Computed values

According to GW (G0W0@PBE), Al2PAs in P-4m2 (on the lattice of Ga2PAs) has a calculated band gap of 1.87 eV.
At the DFT (PBEsol) level, ScAlN2 in P-3m1 (+1.8% shear strain between [1-100] and [0001]) shows a calculated band gap of 0.18 eV.